When BaPtI6 (space group C2/c, no. 15) is calculated with G₀W₀@HSE06, the smallest direct quasiparticle gap from G0W0 on top of HSE06 is 2.39 eV and the difference between the lowest direct and fundamental band gaps (E_dir − E_g) from G₀W₀ on top of HSE06 is 0.09 eV.
When CrB4 (space group Im-3m, no. 229) is calculated with PBEsol+DMFT at 600 K with a fixed double counting, the magnetic-ion contribution to the states at the poorer edge of the DMFT gap (0 if there is no gap or a wide band sets it) is 0.00 %.
We ran r2SCAN+rVV10 on Ag2I3Br (space group P21/m, no. 11) and found that its B_0 is 21 GPa.
When Y2MnFeO6 (space group P21/c, no. 14) is calculated with r2SCAN+U, the net magnetic moment per magnetic atom with unconstrained spin directions is 0.00 μ_B.
When Bi2SiO5 (space group Cmc21) is calculated with DFT-r2SCAN, the atomic volume is 14.0 A^3/atom.
When RuSi4P4 (space group P1, no. 1) is calculated with DFT-r2SCAN, the net magnetization is 0.00 μ_B/atom.
We ran DFT-r2SCAN on ThHg2Sn (space group I4/mmm) and found that its B_0 is 74 GPa.
When the Hf3TaGa2(100) surface (space group Fmm2, no. 42) is calculated with DFT-r2SCAN, the surface energy γ is 2.24 J/m^2.
We ran DFT-r2SCAN on the Cd2MnTe3(11-20) surface (space group P3m1, no. 156) and found that its surface energy γ is 0.30 J/m^2.
We ran DFT-r2SCAN on Ni9O10 (space group P-1) and found that its ρ_calc is 6.50 g/cm³, its signed distance to the hull of all other phases (positive above) is 34 meV/atom and its cohesive energy (E_coh) is 4.83 eV/atom.
We ran BEEF-vdW against the same mixture relaxed again on Y2Pt2In (space group P4/mbm, no. 127) (compare: mixture) and found that its BEEF-vdW decomposition energy ΔE_d (compound minus competing-phase mixture) is 7 meV/atom.
When AgCr2S4 (space group Fd-3m, no. 227) is calculated with DFT-r2SCAN, the B_0 is 87 GPa.
We ran DFT-r2SCAN on the Hf2TiN3(110) surface (space group I4/mmm, no. 139) and found that its vacuum work function is 2.22 eV.
When the MnCo3Si4(21-31) surface (space group R3, no. 146) is calculated with DFT-r2SCAN, the surface energy γ is 2.18 J/m^2.
We ran DFT-r2SCAN on Dy2Al3Si2 (space group C2/m, no. 12) and found that its B_0 is 94 GPa.
We ran DFT-r2SCAN on TaMnIr2 (space group P4/mmm) and found that its formation energy is -0.60 eV/atom.